rev-vdW-DF2 predicts that a (010) surface slab of ordered Ta0.25Nb0.75Ru (roughly 12 angstroms thick, using the ordered phase's crystallographic axes, outermost niobium atoms replaced by tungsten) has a work function of 5.02 eV.
PBE gives the (0001) surface of β-MoSi2 (P6222) (8.8 Å film) a work function of 4.18 eV. Experiment gives MoSi2 (I4/mmm) a work function of 4.73 eV.
PBE predicts that the (0001) surface of Pt2Si3 (P63/mmc) (6.1 Å film) has a work function of 4.25 eV.
PBE gives a (10-10)-oriented surface of AuAg (R-3m) (5.1 Å thick film) a work function of 4.79 eV.
PBEsol predicts that a (11-20)-oriented surface of ordered Ga0.5Al0.5N (R-3m) (4.4 Å thick film) has a work function of 4.66 eV.
PBE+SOC predicts that a (110) surface slab of MgRh (t ≈ 11 Å, outermost Rh atoms replaced with Au) has a work function of 4.08 eV.
PBEsol gives a (110)-oriented surface of CoCuAl (F-43m) (7.7 Å thick film) a work function of 4.46 eV.
LDA gives the (11-20) surface of La2NiSi3 (P-6m2) (4.0 Å film) a work function of 4.01 eV.
r2SCAN+rVV10 predicts that a (100) surface slab of CoAl6 (roughly 9 Å in thickness, a {310} face of the cubic parent, outermost aluminum substituted with ruthenium) has a work function of 4.74 eV.
PBEsol predicts that Sb substituting for Ge (SbGe) in a sheet of germanium telluride (Sb doping level: 12.5%) has a work function of 3.67 eV.
PBE predicts that a (110)-oriented surface of TiVGe2Si2 (F222) (8.4 Å thick film) has a work function of 4.10 eV.
r2SCAN gives a (100)-oriented surface of FeB-type hafnium monosilicide (13.8 Å thick film) a work function of 2.67 eV.